B4 ZnO, gallium replacing zinc (GaZn), q = +1; r²SCAN; nearest-neighbor Ga–O distance (4 O atoms): 1.87 angstrom; spring constant along the Ga–O axis for each of the 4 nearest O atoms: 11.0 eV/Å²
monoclinic ZrO2, gallium replacing zirconium (GaZr), q = -1; HSE06; distance between Ga and its nearest O neighbour: 1.92 angstrom; k_stretch(Ga–O) for the nearest O: 5.5 eV/Å²; distance between Ga and its 2nd closest neighboring O atom: 1.99 angstrom; Ga–O stretching force constant for the 2nd nearest O atom: 2.4 eV/Å²; Ga–O distance (3rd nearest O atom): 2.05 angstrom; spring constant for stretching between gallium and the 3rd closest oxygen atom: 1.6 eV/Å²
β-Ga2O3 (space group C2/m), octahedral Ga site; HSE06; distance from Ga to each of its 5th through 6th closest O neighbors: 2.08 angstrom; bond-stretching force constant k between Ga and its 5th through 6th closest O atoms: 0.8 eV/Å²